First-principles data

crystal & space group & system & theory & remark & result \\
\hline
amorphous InGaZnO$_4$ generated with a cooling rate of 3 K/ps & - & Ga atom (with a share of the trapped electrons; neighbours O at 1.84, 1.93 and 2.00 Å; nearest metal Zn at 2.55 Å; 1.54 Å from the defect) at an O vacancy (charge 0; the missing O was bonded to 2 Ga and 2 Zn; nearest metals Ga at 1.5 Å, Zn at 1.8 Å, Zn at 1.9 Å, Ga at 2.4 Å and Zn at 3.5 Å) & HSE06 ΔSCF on r²SCAN geometries & not checked against measurements; a learned potential made the glass & Ga 2p XPS binding energy shift vs. the mean over Ga atoms in the defect-free film -0.33 eV \\
wurtzite gallium(III) nitride & - & arsenic–vacancy defect pair (AsN–VN), charge +1, atom: Ga with 2 N at 1.96 Å, 1 As at 2.28 Å and 1 Ga at 2.69 Å, 1.7 Å from the defect & PBEsol ΔSCF on r²SCAN geometries & such values missed their lab check, which had only other elements & Ga 2p BE shift vs. pristine crystal 0.34 eV \\
amorphous InGaO_x (In/Ga = 1/5) & - & Ga atom (neighbours O at 1.86, 1.87 and 1.89 Å; H at 1.64 Å; nearest metal Ga at 3.22 Å; 1.64 Å from the defect) at an O vacancy holding two H (charge +2; as one H on metal and a hydroxyl; the missing O was bonded to 1 In and 3 Ga; nearest metals Ga at 1.9 Å, Ga at 2.2 Å, Ga at 2.3 Å, In at 2.5 Å and Ga at 3.6 Å) & HSE06 ΔSCF on r²SCAN geometries & not checked against measurements; a learned potential made the glass; without the cell's charged background, about 0.2 eV higher per unit of positive charge & Ga 2p XPS binding energy shift vs. the mean over Ga atoms in the defect-free film 0.52 eV \\
amorphous mixed oxide of indium, gallium and zinc in the atomic proportions 1:3:6 & - & Ga atom (neighbours O at 1.82, 1.89, 1.92, 2.03 and 2.05 Å; nearest metal Zn at 2.86 Å), sample 4, generated by quenching, no defect introduced & HSE06 ΔSCF on r²SCAN geometries & not checked against measurements; a learned potential made the glass & Ga 2p XPS binding energy shift vs. the mean over Ga atoms in the defect-free film -0.25 eV \\
amorphous InGaO_x (In/Ga = 2/1) & - & Ga atom (with a share of the trapped electrons; neighbours O at 1.90, 1.91 and 1.99 Å; nearest metal In at 2.60 Å; 4.14 Å from the defect) at interstitial H (charge -1; as a hydroxyl; nearest metals In at 2.4 Å, In at 2.5 Å, In at 2.6 Å, Ga at 2.8 Å and In at 3.1 Å) & r²SCAN ΔSCF & not checked against measurements; a learned potential made the glass; the structure isn't a minimum in HSE06; it may ionize in a larger cell; metals trap two of the electrons, and in HSE06 such forms are almost never as stable as charge +1; without the cell's charged background, about 0.2 eV higher per unit of positive charge & Ga 2p XPS binding energy shift vs. the mean over Ga atoms in the defect-free film -0.75 eV \\
amorphous Ga$_2$O$_3$ (a-Ga$_2$O$_3$) & - & Ga atom (with a share of the trapped electrons; neighbours O at 1.92, 1.98, 2.00 and 2.05 Å; nearest metal Ga at 2.63 Å; 1.58 Å from the defect) at an O vacancy (charge 0; the missing O was bonded to 3 Ga; nearest metals Ga at 1.5 Å, Ga at 1.6 Å, Ga at 2.5 Å, Ga at 3.3 Å and Ga at 3.3 Å) & HSE06 ΔSCF on r²SCAN geometries & not checked against measurements; a learned potential made the glass & Ga 2p XPS binding energy shift vs. the mean over Ga atoms in the defect-free film -0.46 eV \\
amorphous mixed oxide of indium, gallium and zinc in the atomic proportions 3:1:1 & - & metal with a share of the trapped electrons at an O vacancy holding one H (charge -1; with two electrons trapped on metals) & HSE06 ΔSCF on r²SCAN geometries & not checked against measurements; a learned potential made the glass; without the cell's charged background, about 0.2 eV higher per unit of positive charge; most sites may ionize in a larger cell; some sites include a lasting rearrangement of the glass; most sites are probably less stable than at charge +1 & site-averaged Ga 2p CLS (5 Ga sites, site BE minus mean Ga BE in the defect-free film) -0.45 eV; Ga 2p binding energy minus its mean value in the defect-free film (minimum over 5 Ga sites) -0.90 eV; Ga 2p core-level shift (CLS) from the mean Ga 2p BE of the defect-free film, maximum across the 5 sites that are Ga -0.06 eV; site-averaged In 3d CLS (10 In sites, site BE minus mean In BE in the defect-free film) -0.52 eV; In 3d binding energy minus its mean value in the defect-free film (minimum over 10 In sites) -1.07 eV; In 3d core-level shift (CLS) from the mean In 3d BE of the defect-free film, maximum across the 10 sites that are In -0.13 eV \\
amorphous GaZnO_x (Ga/Zn = 5/1) & - & Ga atom (with a share of the trapped electrons; neighbours O at 1.95, 1.97, 1.99 and 2.17 Å; nearest metal Ga at 2.48 Å; 2.61 Å from the defect) at interstitial H (charge -1; as a hydroxyl; nearest metals Ga at 2.3 Å, Zn at 2.4 Å, Ga at 2.5 Å, Ga at 2.6 Å and Ga at 2.7 Å) & LAK ΔSCF on r²SCAN geometries & not checked against measurements; a learned potential made the glass; metals trap two of the electrons, and in HSE06 such forms are almost never as stable as charge +1; includes a lasting rearrangement of the glass; without the cell's charged background, about 0.2 eV higher per unit of positive charge & Ga 2p XPS binding energy shift vs. the mean over Ga atoms in the defect-free film 0.08 eV \\
amorphous GaZnO_x (Ga/Zn = 2/1) & - & Ga atom (with a share of the trapped electrons; neighbours O at 1.88, 1.90 and 1.95 Å; nearest metal Ga at 2.40 Å; 2.98 Å from the defect) at an O vacancy holding one H (charge -1; as H on metal; the missing O was bonded to 3 Ga; nearest metals Ga at 1.9 Å, Ga at 1.9 Å, Ga at 2.3 Å, Zn at 3.2 Å and Ga at 3.3 Å) & HSE06 ΔSCF on r²SCAN geometries & not checked against measurements; a learned potential made the glass; metals trap two of the electrons, and in HSE06 such forms are almost never as stable as charge +1; without the cell's charged background, about 0.2 eV higher per unit of positive charge & Ga 2p XPS binding energy shift vs. the mean over Ga atoms in the defect-free film -0.61 eV \\
amorphous mixed oxide of indium, gallium and zinc in the atomic proportions 1:3:2 & - & Ga atom (neighbours O at 1.84, 1.92, 1.96 and 1.99 Å; H at 1.80 Å; nearest metal Zn at 2.87 Å; 1.8 Å from the defect) at an O vacancy holding one H (charge +1; as H on metal; the missing O was bonded to 2 In and 1 Ga; nearest metals Ga at 1.8 Å, In at 2.1 Å, In at 2.2 Å, Ga at 3.1 Å and Ga at 3.2 Å) & HSE06 ΔSCF on r²SCAN geometries & not checked against measurements; a learned potential made the glass; without the cell's charged background, about 0.2 eV higher per unit of positive charge & Ga 2p XPS binding energy shift vs. the mean over Ga atoms in the defect-free film 0.81 eV \\
amorphous InGaO_x (In/Ga = 1/1) & - & Ga atom (neighbours O at 1.80, 1.86 and 1.89 Å; H at 1.63 Å; nearest metal Ga at 2.83 Å; 1.63 Å from the defect) at an O vacancy holding two H (charge 0; as two H on metals; the missing O was bonded to 1 In and 2 Ga; nearest metals Ga at 1.9 Å, Ga at 2.0 Å, In at 2.2 Å, In at 3.2 Å and Ga at 3.2 Å) & r²SCAN ΔSCF & not checked against measurements; a learned potential made the glass & Ga 2p XPS binding energy shift vs. the mean over Ga atoms in the defect-free film -0.06 eV \\
amorphous In-Ga-Zn oxide (In:Ga:Zn = 1:1:2) & - & Ga atom (neighbours O at 1.78, 1.87, 1.87 and 1.90 Å; nearest metal Ga at 2.81 Å), defect-free, quenched sample 1 & HSE06 ΔSCF on r²SCAN geometries & not checked against measurements; a learned potential made the glass & Ga 2p XPS binding energy shift vs. the mean over Ga atoms in the defect-free film -0.01 eV \\
amorphous mixed oxide of indium, gallium and zinc in the atomic proportions 10:1:1 & - & Ga atom (with a share of the trapped electrons; neighbours O at 1.84, 1.85 and 1.94 Å; nearest metal In at 2.81 Å; 2.66 Å from the defect) at interstitial H (charge -1; as a hydroxyl; nearest metals In at 2.6 Å, Ga at 2.7 Å, In at 2.7 Å, In at 2.7 Å and In at 2.8 Å) & r²SCAN ΔSCF & not checked against measurements; a learned potential made the glass; it may ionize in a larger cell; metals trap two of the electrons, and in HSE06 such forms are almost never as stable as charge +1; without the cell's charged background, about 0.2 eV higher per unit of positive charge & Ga 2p XPS binding energy shift vs. the mean over Ga atoms in the defect-free film -0.61 eV \\
amorphous mixed oxide of indium, gallium and zinc in the atomic proportions 1:2:1 & - & Ga atom (with a share of the trapped electrons; neighbours O at 1.87, 1.87 and 1.91 Å; nearest metal In at 2.67 Å; 1.76 Å from the defect) at an O vacancy (charge 0; the missing O was bonded to 1 In, 2 Ga and 1 Zn; nearest metals In at 1.4 Å, Ga at 1.8 Å, Zn at 2.5 Å, Ga at 2.5 Å and Ga at 3.5 Å) & LAK ΔSCF on r²SCAN geometries & not checked against measurements; a learned potential made the glass & Ga 2p XPS binding energy shift vs. the mean over Ga atoms in the defect-free film -0.45 eV \\
amorphous In-Ga-Zn oxide (In:Ga:Zn = 1:4:1) & - & Ga atom (neighbours O at 1.83, 1.85, 1.87 and 1.89 Å; nearest metal Zn at 3.06 Å), defect-free, quenched sample 2 & LAK ΔSCF on r²SCAN geometries & not checked against measurements; a learned potential made the glass & Ga 2p XPS binding energy shift vs. the mean over Ga atoms in the defect-free film -0.01 eV \\
diamond cubic silicon & Fd$\bar{3}$m, No. 227 & gallium–vacancy pair (GaSi–VSi), charge +1, atom: Ga with 3 Si at 2.37 Å, part of the defect & r²SCAN ΔSCF & such values missed their lab check, which had only other elements; one k-point can split like atoms by about 0.3 eV & Ga 2p core-level shift with respect to Ga_Si in the -1 charge state 1.37 eV; initial-state contribution to the Ga 2p core-level shift relative to substitutional Ga on the Si site in charge state -1 1.30 eV; final-state contribution to the Ga 2p core-level shift relative to Ga on the Si site in charge state -1 0.07 eV \\